[DFT-r2SCAN] Ta2MoN2 [P4/nmm]: compression modulus = 329 GPa
[r2SCAN+rVV10] Sr3NiZn2 [Pnma]: compression modulus = 27 GPa
[DFT-r2SCAN] Hf2GeN [P63/mmc]: compression modulus = 181 GPa
[r2SCAN+rVV10] Ag2CdSnTe3S [Cm]: compression modulus = 46 GPa
[r2SCAN+rVV10] NaMgSb [P4/nmm]: compression modulus = 30 GPa
[DFT-r2SCAN] Sr3PbO4 [Pmn21]: compression modulus = 83 GPa
[r2SCAN+rVV10] Ag8Sn3VTe4S8 [Fmm2]: compression modulus = 52 GPa
[r2SCAN+rVV10] TaFeP [Pnma]: compression modulus = 291 GPa